Ba3Ga2WO9 [P-3m1] was studied in r2SCAN, where its formation energy equals -2.67 eV/atom.

Within r2SCAN, Tl2Zr4N3 [R-3m] is found to have a formation energy of -1.32 eV/atom.

KTl3Cr2V2F12 [P-4m2] was studied in r2SCAN, where its formation energy equals -2.64 eV/atom.

CaPd2Sn [P63/mmc] was studied in r2SCAN, where its formation energy equals -0.75 eV/atom.